Computed values

At the HSE06 hybrid DFT level, a Si_B-C_B pair in h-BN (at the measured lattice, charge 0, C1 symmetry, atom: the defect's C, with 3 N as neighbours) shows a largest wavenumber from the one-atom partial Hessian (rest of the lattice frozen) of 1289 1/cm.
According to r2SCAN meta-GGA, a Be_Ga-Al_Ga pair in β-Ga2O3 (No. 12) (charge 0, at a 6-fold site of Ga and a 4-fold site of Ga, C1 symmetry, atom: the defect's Al, with 6 O as neighbours) has a largest wavenumber from the one-atom partial Hessian (rest of the lattice frozen) of 434 1/cm, a middle principal Einstein frequency of the atom with the rest of the lattice held fixed of 432 1/cm and a ν̃_E (softest axis, all other atoms fixed) of 378 1/cm.
According to r2SCAN meta-GGA, an O_i-B_Si pair in 4H-SiC (4H polytype, charge -1, Cs symmetry, atom: the defect's O, with 1 C and 1 B as neighbours) has a largest wavenumber from the one-atom partial Hessian (rest of the lattice frozen) of 988 1/cm, a middle principal Einstein frequency of the atom with the rest of the lattice held fixed of 553 1/cm and a ν̃_E (softest axis, all other atoms fixed) of 206 1/cm.
At the r2SCAN meta-GGA level, C on Al's site next to C on Al's site in α-Al2O3 (R-3c) (charge +4, Ci symmetry, atom: one of the defect's two C, with 3 O as neighbours) shows a largest wavenumber from the one-atom partial Hessian (rest of the lattice frozen) of 1299 1/cm, a middle principal Einstein frequency of the atom with the rest of the lattice held fixed of 1155 1/cm and a ν̃_E (softest axis, all other atoms fixed) of 739 1/cm.
At the r2SCAN meta-GGA level, an O_i-Ga_Ge pair in alpha-Ge (at the measured lattice, charge -1, C1 but nearly Cs symmetry, atom: the defect's O, with 2 Ge as neighbours) shows a largest wavenumber from the one-atom partial Hessian (rest of the lattice frozen) of 790 1/cm, a middle principal Einstein frequency of the atom with the rest of the lattice held fixed of 371 1/cm and a ν̃_E (softest axis, all other atoms fixed) of 116 1/cm.
At the r2SCAN meta-GGA level, Sc on Hf's site next to Si on Hf's site in HfO2 (Pca21) (charge -2, C1 symmetry, atom: the defect's Si, with 3 O as neighbours) shows a largest wavenumber from the one-atom partial Hessian (rest of the lattice frozen) of 540 1/cm, a middle principal Einstein frequency of the atom with the rest of the lattice held fixed of 518 1/cm and a ν̃_E (softest axis, all other atoms fixed) of 426 1/cm.
At the HSE06 at r2SCAN's lattice level, a V_O-Si_Zr pair in monoclinic ZrO2 (charge -1, at a 3-fold site of O, C1 symmetry, atom: the defect's Si, with 2 O and 1 Zr as neighbours) shows a largest wavenumber from the one-atom partial Hessian (rest of the lattice frozen) of 492 1/cm.
According to r2SCAN meta-GGA, B on Al's site next to Ga on Al's site in wurtzite AlN (P63mc) (charge +1, C1 symmetry, atom: the defect's B, with 3 N as neighbours) has a largest wavenumber from the one-atom partial Hessian (rest of the lattice frozen) of 822 1/cm, a middle principal Einstein frequency of the atom with the rest of the lattice held fixed of 810 1/cm and a ν̃_E (softest axis, all other atoms fixed) of 644 1/cm.